Calculated properties

Co2AlSi2 (P-3m1), +1.5% biaxial strain in the (10-10) plane by PBEsol+DMFT => largest lasting moment of a d shell in the paramagnet 0.043 μB, largest instantaneous moment of a d shell 1.294 μB, mass enhancement of the quasiparticles 1.193
FeGaGe (F-43m) by PBEsol+DMFT => largest lasting moment of a d shell in the paramagnet 0.644 μB, largest instantaneous moment of a d shell 1.798 μB, mass enhancement of the quasiparticles 1.651
MgY2Co2 (Immm), at 1.5 GPa by PBEsol+DMFT => largest lasting moment of a d shell in the paramagnet 0.158 μB, largest instantaneous moment of a d shell 1.413 μB, mass enhancement of the quasiparticles 1.273
MnTeF (P3m1), on the lattice of MnSeF by PBEsol+DMFT => largest lasting moment of a d shell in the paramagnet 4.739 μB, largest instantaneous moment of a d shell 4.768 μB
NbSb (P213) by PBEsol+DMFT => largest lasting moment of a d shell in the paramagnet 0.138 μB, largest instantaneous moment of a d shell 1.765 μB, mass enhancement of the quasiparticles 1.134
NiAu (P4/nmm), at 2 GPa by PBEsol+DMFT => largest lasting moment of a d shell in the paramagnet 0.405 μB, largest instantaneous moment of a d shell 1.030 μB, mass enhancement of the quasiparticles 2.679
RuAuO3 (Pmmm) by PBEsol+DMFT => largest lasting moment of a d shell in the paramagnet 0.177 μB, largest instantaneous moment of a d shell 1.494 μB, mass enhancement of the quasiparticles 1.142
ZrTiZn (I4mm) by PBEsol+DMFT => largest lasting moment of a d shell in the paramagnet 0.206 μB, largest instantaneous moment of a d shell 1.691 μB, mass enhancement of the quasiparticles 1.120
Mg3Ti4Al (P4/mmm), on the lattice of Mg3Sc4Al by PBEsol+DMFT => largest lasting moment of a d shell in the paramagnet 1.102 μB, largest instantaneous moment of a d shell 2.082 μB, mass enhancement of the quasiparticles 1.773
FeAl (Imma), +3% biaxial strain in the (001) plane by PBEsol+DMFT => largest lasting moment of a d shell in the paramagnet 1.384 μB, largest instantaneous moment of a d shell 2.104 μB, mass enhancement of the quasiparticles 3.637
A15 Fe by PBEsol+DMFT => largest lasting moment of a d shell in the paramagnet 1.860 μB, largest instantaneous moment of a d shell 2.412 μB
Ca2Pd2CoNiP4 (C222) by PBEsol+DMFT => largest lasting moment of a d shell in the paramagnet 0.701 μB, largest instantaneous moment of a d shell 1.493 μB, mass enhancement of the quasiparticles 1.790
Ba2MnZn2P2O2 (I4/mmm) by PBEsol+DMFT => largest lasting moment of a d shell in the paramagnet 4.684 μB, largest instantaneous moment of a d shell 4.715 μB
MoPt5 (P2/m) by PBEsol+DMFT => largest lasting moment of a d shell in the paramagnet 0.317 μB, largest instantaneous moment of a d shell 1.824 μB, mass enhancement of the quasiparticles 1.077
Ni8Al3C (P422) by PBEsol+DMFT => largest lasting moment of a d shell in the paramagnet 0.083 μB, largest instantaneous moment of a d shell 0.989 μB, mass enhancement of the quasiparticles 1.411
Mn2CoAl (F-43m) by PBEsol+DMFT => largest lasting moment of a d shell in the paramagnet 3.165 μB, largest instantaneous moment of a d shell 3.420 μB